Simulation summary

When Zn₂Au₅Ca₅ (C2/m, monoclinic) is calculated with r²SCAN, the colour CIELAB (L*) is 81, the colour CIELAB (a*) is 2, the colour CIELAB (b*) is 4 and the colour CIELAB (C*) is 5.

When Ru₃YB₂ (P6/mmm, hexagonal) is calculated with r²SCAN, the elastic constant (C11) is 376 GPa, the elastic constant (C12) is 190 GPa, the elastic constant (C13) is 146 GPa, the elastic constant (C33) is 414 GPa and the elastic constant (C44) is 121 GPa.

We ran r²SCAN on ZnAgMgSr (R3m, rhombohedral) and found that its permittivity at 633 nm (ε1) is -9.9 and its permittivity at 633 nm (ε2) is 7.6.

When Ga₂Fe₄Mn₂C (P4/mmm, tetragonal) is calculated with r²SCAN, the interband ε2 (0.5 eV) is 49, the interband ε2 (0.75 eV) is 38, the interband ε2 (1 eV) is 28, the interband ε2 (1.25 eV) is 24, the interband ε2 (1.5 eV) is 25 and the interband ε2 (2 eV) is 20.